harmonic transition-state theory on optB88-vdW//rev-vdW-DF2 gives C2H5* dissociation to C2H4* + H* at the (10-11) surface of ruthenium (remark: the same calculation in rev-vdW-DF2 missed its lab check on barriers) a log10 of the forward rate coefficient in s⁻¹ at 200 °C of 10.6, a log10 of the forward rate coefficient in s⁻¹ at 300 °C of 11.0, a log10 of the forward rate coefficient in s⁻¹ at 400 °C of 11.3 and a lg(k_rev/s⁻¹) at 300 °C, site-normalised, unit coverages of 6.8.